According to r²SCAN, K4NaMg3F12 (space group No. 229) has a small-sphere absorption in water over the 400–700 nm range of 0.19 μm²/μm³ and a small-sphere absorption in water over the 700–1350 nm range of 1.2 μm²/μm³.

At the r²SCAN level, Y4In3Ga (space group No. 123) shows a small-sphere absorption in water over the 400–700 nm range of 14 μm²/μm³ and a small-sphere absorption in water over the 700–1350 nm range of 3.9 μm²/μm³.